First-principles data

amorphous In-Ga-Zn oxide (In:Ga:Zn = 1:3:6), O atom (bonded to 2 Ga and 1 Zn; 1.76 Å from the defect) at interstitial H (charge -1; as a hydroxyl; nearest metals Zn at 2.4 Å, Ga at 2.4 Å, Zn at 2.5 Å, Zn at 2.6 Å and Ga at 2.6 Å)
functional: r2SCAN
remark: not checked against measurements; a learned potential made the glass; metals trap two of the electrons, and in HSE06 such forms are almost never as stable as charge +1; includes a lasting rearrangement of the glass; without the cell's charged background, about 0.2 eV higher per unit of positive charge; with the core hole its sign may differ
initial-state O 1s binding-energy shift (relative to its element's mean in the defect-free film): 0.40 eV
initial-state O 1s binding-energy shift (relative to the same atom without the defect): -0.01 eV